First-principles data

Crystal  Space group  Case  Theory  Remark  Result
beta-Si₃N₄  P6₃/m  Mg_Si center, ground-state configuration in each charge state  DD-r2SCAN  the supercell may bias an open shell's anisotropy; not checked against measurements  strain derivative of the defect formation energy, dE_f/dε, for biaxial tension in the (001) plane, q = -1, E_F at the VBM -265 meV/%; dE_f/dε for uniaxial stress ∥ [100] (ε > 0 in tension, q = -1, E_F = E_VBM, min. over orientations) -117 meV/%; upper limit over orientations of the formation energy vs. tensile strain slope, uniaxial stress along [100], charge -1, Fermi energy at the valence band edge -23 meV/%
alpha-Al2O3  R-3c  C on Al's site, in its lowest form at each charge  r2SCAN  the supercell may bias an open shell's anisotropy; not checked against measurements  dE_f/dε for biaxial strain in the (001) plane, tension positive, q = 0 150 meV/%; strain derivative of the defect formation energy under uniaxial tension along [100], charge state 0 53 meV/%
α-quartz SiO₂  -  Al_Si center, ground-state configuration in each charge state  HSE06  the supercell may bias an open shell's anisotropy; not checked against measurements  strain derivative of the defect formation energy, dE_f/dε, for biaxial tension in the (001) plane, q = +1, E_F at the VBM -31 meV/%; dE_f/dε for uniaxial stress ∥ [100] (ε > 0 in tension, q = +1, E_F = E_VBM, min. over orientations) -27 meV/%; upper limit over orientations of the formation energy vs. tensile strain slope, uniaxial stress along [100], charge +1, Fermi energy at the valence band edge 10 meV/%
InGaZnO4  P2/m  Tc on Ga's site, with its cations ordered, in its lowest form at each charge  HSE06  the supercell may bias an open shell's anisotropy; not checked against measurements  strain derivative of the defect formation energy, dE_f/dε, for biaxial tension in the (001) plane, q = +2, E_F at the VBM 73 meV/%; strain sensitivity of the charged-state formation energy at the VBM, q = +2, uniaxial tensile stress along [100], signed per unit tensile strain 4 meV/%